Calculated properties

crystal, symmetry, system, method, independent-particle refractive index in the long-wavelength limit, long-wavelength birefringence in the independent-particle approximation
CaVO2, R-3m, "gap: HSE06, wavelength: 589, thickness: 500", "r²SCAN+U with independent particles and HSE06's gap, at long wavelengths", 2.13, 0.083
Rb2LiSbCl6, "Fm-3m, cubic", "gap: G0W0, wavelength: 589, thickness: 500", "r²SCAN with independent particles and G0W0's gap, at long wavelengths", 1.78, 0.000
TiSn2O6, P42/mnm, "gap: G0W0, wavelength: 589, thickness: 500", "r²SCAN with independent particles and G0W0's gap, at long wavelengths", 2.04, 0.114
MgV2O5, "Cmcm, orthorhombic", "gap: own, wavelength: 589, thickness: 500", "r²SCAN+U with independent particles and r²SCAN+U's gap, at long wavelengths", 2.04, 0.236